DFT results

rev-vdW-DF2 gives a neutral O interstitial in Hf3Pd4 (R-3) (28-atom cell) a density of states within about 0.4 eV of the Fermi level of 0.627 states/eV per atom.

MACE-MPA-0 (machine-learned potential) predicts that monoclinic La₂Ru₂Ir₂AsP₃ (C2, no. 5) has a highest zone-centre vibration of the computed cell of 340.1 cm⁻¹ and an energy of mixing from LaRuIrAs2 and LaRuIrP2 in the I-4m2 structure of -13.90 meV/atom.

r2SCAN+rVV10 predicts that a Pd-on-Au substitution (Pd_Au) in hexagonal ZrAuCu (P6̄m2, no. 187) (16.7% Pd) has a density of states within about 0.4 eV of the Fermi level of 0.644 states/eV per atom.

HSE06 hybrid DFT gives the (112̄0) surface of rhombohedral Sc₃C (R3̄m, no. 166) (9.8 Å film) a work function of 3.0 eV.

r2SCAN meta-GGA predicts that a Si-on-N substitution (Si_N) (site 3 of 4) in monoclinic Sr₂NbN₃ (C2/c, no. 15) (1 in 12) has a net spin moment of the cell of 1 μB and a largest spin moment on one atom of 0.300 μB.

MACE-MPA-0 (machine-learned potential) predicts that tetragonal MgZr₂Sn (I4/mmm, no. 139) (remark: without LO-TO splitting) has a highest zone-center phonon frequency of 263 cm-1.

In the lab, bulk CuBiS2 (Pnma) shows a band gap of 1.65 eV (approximate value). SOGGA predicts that the (10-10) surface of CuBiS2 (R-3m) (10.8 Å film) has a calculated band gap of 0.0 eV.

LC-ωPBE predicts that N substituting for O (site 4 of 7) in Mg4Zn3O7 (Imm2) (7.14% N) has a calculated gap between filled and empty levels of 7.184 eV, a net spin moment of the cell of 1 μB and a largest spin moment on one atom of 0.611 μB.

r2SCAN meta-GGA gives Te substituting for Sb (site 4 of 4) in CdIn4Sb4S (Cm) (1 in 12) (remark: doubtful) a lattice constant c of 18.50 Å.

PET-OMat-S (machine-learned potential) gives Sc3Hf2ZrN6 (C2/m) a volume of 12 Å³/atom.

HSE06 hybrid DFT gives the (100) surface of monoclinic Ga₂Al₃P₅ (C2, no. 5) (12.9 Å film) a surface energy of 1.7 J/m2.

DFT (PBEsol) gives the (112̄0) surface of trigonal BaLaPd₂Ga₂ (P3̄m1, no. 164) (6.8 Å film) a surface energy of 1.0 J/m2.